Calculated properties

When the etch step (*Si)2SiCl2 + F(g) → (*Si)SiCl2F + *Si• (F• breaking the Si-Si back bond; once the site has reacted with 1 Cl2) on Cl-terminated Si(100)-(2×1), one Cl per dimer atom (1.18 nm² cell) is calculated with r²SCAN+rVV10 (remark: not checked against measurements; includes the strain of a crowded layer; the path was followed in a higher electronic state), the reaction energy (from the separated reactants to the product) is -4.94 eV.

We ran r2SCAN on a Ga atom (bonded to 4 O; 3.05 Å from the defect) at an O vacancy (charge 0; the missing O was bonded to 4 Ga; nearest metals Ga at 1.9 Å, Ga at 1.9 Å, Ga at 2.4 Å, Ga at 2.8 Å and Ga at 3.1 Å) in amorphous InGaO_x (In/Ga = 1/5) (remark: such values missed their lab check; a learned potential made the glass; includes a lasting rearrangement of the glass) and found that its quadrupole coupling C_Q of ⁷¹Ga is 16.2 MHz and its field-gradient asymmetry η is 0.38.

When the C_N-V_N associate in w-aluminum nitride (charge +3, Cs symmetry) is calculated with HSE06 at r²SCAN's lattice, the mean distance from C to 2 Al neighbours (for the defect's C) is 1.911 Å.

When an O atom (bonded to 3 Ga; 2.92 Å from the defect) at an O vacancy holding one H (charge +1; as H on metal; the missing O was bonded to 2 Ga and 1 Zn; nearest metals Ga at 1.6 Å, Zn at 2.3 Å, Ga at 2.8 Å, Ga at 2.8 Å and Ga at 3.2 Å) in amorphous Ga-Zn oxide (Ga:Zn = 5:1) is calculated with r2SCAN (remark: such values missed their lab check; a learned potential made the glass), the quadrupole coupling C_Q of ¹⁷O is 5.81 MHz and the field-gradient asymmetry η is 0.50.

When a substrate-free Hf0.5Zr0.5O2 film 8 cation layers thick, cut parallel to the (112) plane of the tetragonal P42/nmc crystal (indexed on a 3.6 × 3.6 × 5.2 Å cell, Hf and Zr in alternate planes, with 1 NH3 taken up on each face per 37 Å² cell) is calculated with one-shot HSE06 on r²SCAN+rVV10 orbitals and geometries (remark: this method missed its lab check; it may have no barrier to the lower form; sensitive to the arrangement of H; only metastable; the k-mesh can miss a band edge), the ionisation energy (from the bulk band edge, face with the higher vacuum level) is 8.09 eV and the ionisation energy (from the bulk band edge, face with the lower vacuum level) is 7.96 eV.

When Pt at an Cu site in a-Cu50Zr50 (mean over sites) is calculated with RPBE on r²SCAN geometries (remark: not checked against measurements; a learned potential made the glass), the substitution energy (against bulk Pt and bulk Cu) is -1.77 eV.

We ran PBEsol on HSE06 geometries on a Cd_Ge center in diamond-cubic germanium (at the measured lattice, charge -1, spin 1/2, about Cs symmetry, nucleus: Cd with 4 Ge at 2.51 to 2.58 Å, part of the defect, 2.58 Å from the atom with the most spin) (remark: probably depends on the cell's size; sensitive to the k-mesh; rough, as it's sensitive to the k-mesh; the isotropic part lacks core polarization) and found that its isotropic ¹¹¹Cd hyperfine coupling a is 20.0 MHz and its axial ¹¹¹Cd hyperfine coupling b (A∥ = a + 2b) is -32.5 MHz.

When the etch step HF(g) → F (on 1 Ga) + H (on 1 Sb) (HF splitting its H-F bond, starting over Ga and Sb) on bare GaSb(110) (1.58 nm² cell) is calculated with r²SCAN+rVV10, the change in the cell's outward dipole (at the transition state, from the surface before the step) is -0.07 e Å and the change in the cell's outward dipole (with the products adsorbed, from the surface before the step) is -0.17 e Å.

When an F atom (bonded to N; one of 3 alike) of intact adsorbed NF3 on fluorinated monoclinic HfO2(001) surface with 7.6 bridging F atoms per nm² (coverage 0.95 per nm²) is calculated with PBEsol ΔSCF on r²SCAN+rVV10 geometries (remark: its lab check passed, but had no case like this; one of several forms of this termination; the surface is metastable, as it has a lower form; at best metastable, as a reacted form is lower; less sure, as electrons probably drifted into a level that the hole pulls down), the core-level F 1s binding energy (from the vacuum level of the adsorbate-free surface, calibrated to one measured line) is 694.15 eV.

When an O atom (bonded to 4 Zn; 3.32 Å from the defect) at an O vacancy with one H 2.6 Å away (charge +1; as H on metal; the missing O was bonded to 1 In and 3 Zn; the metals nearest to the vacant site are Zn at 2.4 Å, Zn at 2.6 Å, Zn at 2.7 Å, In at 2.9 Å and Zn at 3.1 Å) in amorphous In-Zn oxide (In:Zn = 1:5) is calculated with HSE06 on r²SCAN geometries (remark: such values missed their lab check; a learned potential made the glass; includes a lasting rearrangement of the glass), the quadrupole coupling C_Q of ¹⁷O is 2.55 MHz.

When Ni on Mg's site in MgZn7Se8 [F-43m] (an ordered alloy) is calculated with r2SCAN, the distance from the Ni atom to its nearest neighbour, Se (charge +1) is 2.37 Å, the displacement of the Ni atom from the lattice site (charge +1) is 0.03 Å, the distance from the Ni atom to its nearest neighbour, Se (charge 0) is 2.40 Å, the displacement of the Ni atom from the lattice site (charge 0) is 0.09 Å, the distance from the Ni atom to its nearest neighbour, Se (charge -1) is 2.38 Å and the displacement of the Ni atom from the lattice site (charge -1) is 0.07 Å.

When an ordered monolayer of the silanetriol C2H8O3Si (O-H* + R-Si(OH)3 → O-Si(OH)2R* + H2O, R = ethyl) on 4H-SiC(0001) slab whose top Si atoms each carry one OH is calculated with BEEF-vdW on rev-vdW-DF2 geometries (remark: this kind of calculation missed its lab check; on the hexagonally stacked one of this polytype's two terraces; the silanes aren't cross-linked), the packing density with the lowest energy per molecule (out of 3.49, 4.07 and 4.88) is 3.49 molecules/nm².

We ran r²SCAN with HSE06 band edges on interstitial Ti in cubic La2O3 [Ia-3] (with the pure elements as reservoirs) (remark: a lower state may be missing; an unsure finite-size correction; not checked against measurements) and found that its formation energy with Fermi level in mid gap is -2.07 eV and its most stable charge with Fermi level in mid gap is 4 e.

We ran r2SCAN on the W_In-F_i associate in IGZO (InGaZnO4) [P2/m, no. 10] (with its cations ordered, on the In site with 6 O neighbours at a mean 2.19 Å, net spin 0 μB at charge +2 and 1 μB at charge +1, in a metastable form at charge +1) (remark: such barriers missed their lab check, and real ones can be far lower) and found that its classical capture barrier from the configuration-coordinate curves (electron capture at charge +2) is 0.12 eV and its classical capture barrier from the configuration-coordinate curves (hole capture at charge +1) is 0.11 eV.

We ran LAK on r²SCAN geometries on rutile GeO2 (P42/mnm) doped with Ce on 6.25% of the Ge sites (2.2×10²¹ cm⁻³) (periodic array of neutral dopants, at the undoped r2SCAN lattice, site symmetry mmm, no spin-orbit coupling) (remark: the same calculation in HSE06 missed its lab check; another form is close in energy, and other methods may prefer it; other states lie between the host-like edges) and found that its calculated change in the band gap on doping (between the host-like band edges) is 0.367 eV.

We ran r2SCAN on He bound to the Si vacancy in vanadium disilicide (VSi2) [P6_222, no. 180] (He next to 7 Si and 5 V) and found that its shortest He-Si distance is 2.41 Å, its shortest He-V distance is 2.56 Å and its distance of He from the nearest ideal Si site (a vacated one) is 0.26 Å.

We ran harmonic transition-state theory on r²SCAN+rVV10//rev-vdW-DF2 on IrF6(ads) → IrF5(ads) + F(ads) on Ir(211) at a NH precoverage of 7.3 nm⁻² (1.09 nm² cell) (remark: the same calculation in rev-vdW-DF2 missed its lab check on clean surfaces' barriers; includes a transfer of charge that depends on the cell, and is probably overstated; the layer rearranges into a higher form than its reference, and a lower one may exist; may be too fast, as any rise to the separated fragments isn't counted) and found that its log10 of the forward rate constant in s⁻¹ (200 °C) is 7.6, its log10 of the forward rate constant in s⁻¹ (300 °C) is 8.4 and its log10 of the forward rate constant in s⁻¹ (400 °C) is 8.9.

When Li on Ga's site next to Sn on Ga's site in β-Ga2O3 [C2/m] (charge +1, spin 1, on the Ga site with 4 O at a mean 1.84 Å and the Ga site with 6 O at a mean 2.00 Å, about Cs symmetry, nucleus: Ga with 4 O at 1.82 to 1.86 Å, 3.31 Å from the atom with the most spin, mean of 2 alike) is calculated with r²SCAN on HSE06 geometries (remark: the isotropic part lacks core polarization; in a test radical the isotropic part was over 25% off the all-electron value), the isotropic ⁶⁹Ga hyperfine coupling a is -9.76 MHz and the axial ⁶⁹Ga hyperfine coupling b (A∥ = a + 2b) is 0.32 MHz.

When an N atom (in C2H7Cl2HfN2; bonded to N, 2 C and Hf) of the adsorbed product of the step O-HfCl3* + Me2NNH2 → O-HfCl2(NHNMe2)* + HCl (earlier: HfCl4 binds at O-H and loses Cl as HCl) on α-cristobalite SiO2(101) with 4.9 single silanols per nm² (coverage 0.61 per nm²) is calculated with PBEsol ΔSCF on r²SCAN+rVV10 geometries (remark: not checked against measurements; the product may have lower forms), the core-level N 1s binding-energy shift (relative to N bonded to N and 2 C in gaseous Me2NNH2) is 0.44 eV.

When the gas-phase protolysis Nb((CH3)3CN)(N(CH3)2)3 + N2H4 → Nb((CH3)3CN)(N(CH3)2)2(NH2NH) + HN(CH3)2 is calculated with PW6B95-D3(BJ)//ωB97X-D3(BJ) (remark: the same calculation in ωB97M-V missed its lab check on transition metals' reaction enthalpies), the reaction enthalpy at 298 K is -22.4 kJ/mol.

When CO2 adsorbed on the clean In0.5Ga0.5As(110) surface (coverage 0.69 per nm², intact) is calculated with RPBE-D3//r²SCAN+rVV10 (remark: the same calculation in r2SCAN+rVV10 missed its lab check; the alloy is an ordered stand-in), the adsorption energy (negative if bound) is -0.23 eV.

When arsenic vacancy near the HfO2/GaAs(110) interface (5.0 Å into the GaAs from interface 1, the upper (110) face of GaAs against HfO2, at a site bonded to 4 Ga) is calculated with HSE06 (remark: one site in one model; the defect moves or rebonds away from this site; this method missed its lab check), the transition level above valence band of GaAs (-1/-3) is 0.98 eV, the transition level below conduction band of GaAs (-1/-3) is 0.27 eV, the transition level above valence band of amorphous HfO2 (-1/-3) is 4.41 eV and the transition level below conduction band of amorphous HfO2 (-1/-3) is 1.15 eV.

We ran r²SCAN on HSE06 geometries on the Li_Mg-Li_Mg associate in periclase (magnesium oxide) (charge 0, spin 1, about D2h symmetry, nucleus: O with 6 Mg at 2.10 to 2.17 Å, 2.77 Å from the atom with the most spin, mean of 2 alike) (remark: HSE06, which gave the structure, may spread the hole too far; in a test radical the isotropic part was over 25% off the all-electron value) and found that its isotropic ¹⁷O hyperfine coupling a is -9.13 MHz and its axial ¹⁷O hyperfine coupling b (A∥ = a + 2b) is -10.1 MHz.

We ran PBEsol ΔSCF on r²SCAN+rVV10 geometries on a surface Zr atom (bonded to 6 O, and to O of the adsorbate; 1.1 Å below the adsorbate-free surface's top heavy atom) beside the adsorbed product of the step O-Hf(NEtMe)3* + H2O → O-Hf(NEtMe)2(OH)* + HNEtMe (earlier: Hf(NEtMe)4 binds at O-H and loses NEtMe as HNEtMe) on OH-terminated m-ZrO2(001) (7.5 bridging OH nm⁻²) (coverage 0.93 per nm²) (remark: its lab check passed, but had no case like this; the product may have lower forms; less sure for a transition metal in a compound) and found that its core-level Zr 3d5/2 binding-energy shift (relative to the substrate's own line) is -0.09 eV.

When Li-P co-doped h-BN-like AlN (16.7% Li, 16.7% P of cation sites), constrained to be planar (stress-free, one quasi-random Al32Li8P8N48 cell) is calculated with PBEsol (remark: not checked against measurements), the lattice constant a is 3.295 Å and the lattice constant c is 4.086 Å.

When V_O with NH added near the interface between amorphous Al2O3 and β-Ga2O3(-201) (1.1 Å into the amorphous Al2O3 from interface 1) is calculated with HSE06 (remark: one site in one model; the passivant doesn't stay bonded at the defect), the net spin moment (charge state +3) is 1 μB and the largest Hirshfeld spin of one atom, on N (charge state +3) is 0.58 μB.

When the gas-phase ion-pair formation e⁻ + CoCp(PMe3) → Co(PMe3)⁺ + Cp⁻ + e⁻ is calculated with r²SCAN-D4//ωB97X-D3(BJ) (remark: not checked against measurements), the thermochemical threshold energy at 0 K is 7.72 eV.

When an O atom (bonded to 4 In; 3.67 Å from the defect) at interstitial H (charge -1; as H on metal; nearest metals In at 1.9 Å, In at 2.0 Å, In at 2.8 Å, In at 3.3 Å and In at 3.6 Å) in In2O3 in the amorphous phase is calculated with LAK on r²SCAN geometries (remark: such values missed their lab check; a learned potential made the glass; usually not the lowest form at this charge; the sign means little, as η is near 1), the quadrupole coupling C_Q of ¹⁷O is 1.16 MHz.

We ran binary-encounter-Bethe (BEB) theory on Hartree-Fock orbitals with an ωB97M-V threshold on gaseous BCl(NH2)2 (name: diaminochloroborane) (remark: this method missed its lab check) and found that its peak total electron-impact ionization cross section is 9.81 Å².

When interstitial H in amorphous In-W oxide (In:W = 14:1) (156-atom sample no. 6) is calculated with r²SCAN + transition-state theory (remark: a learned potential made the glass; the activation energy is too high, to judge by measurements on In-Ga-Zn oxides), the activation energy of the defect's diffusivity (charge +1, 100 to 400 °C) is 1.42 eV and the log10 of the diffusivity's Arrhenius prefactor in cm²/s (charge +1, 100 to 400 °C) is -1.9.

We ran r²SCAN ΔSCF on the Be_In-P_In associate in ZB indium phosphide (charge -1, atom: P with 3 In at 2.49 to 2.51 Å and 1 P at 2.85 Å, 2.9 Å from the defect) (remark: such values missed their lab check, which had only other elements; one k-point can split like atoms by about 0.3 eV) and found that its core-level P 2p binding-energy shift (relative to the perfect crystal) is -0.99 eV, its initial-state part of the P 2p shift (relative to the perfect crystal) is -0.85 eV and its final-state (screening) part of the P 2p shift (relative to the perfect crystal) is -0.14 eV.

When oxygen vacancy in amorphous In–Zn–O (In:Zn = 5:1) (174-atom sample no. 4, Fermi level at the conduction band minimum, against ½O2) is calculated with HSE06 (remark: a learned potential made the glass; not checked against measurements), the formation energy at the most stable site (charge +2) is 0.92 eV.